{"formula": "In-Ga-O in the amorphous phase (In:Ga at. ratio 1:2)", "case": "Ga atom (bonded to 5 O at 1.80 to 2.17 Å), undefected host, quenched structure no. 1", "xc": "HSE06 on r²SCAN geometries", "remark": "such values missed their lab check; a learned potential made the glass", "quadrupole coupling C_Q of ⁷¹Ga [MHz]": -28.7}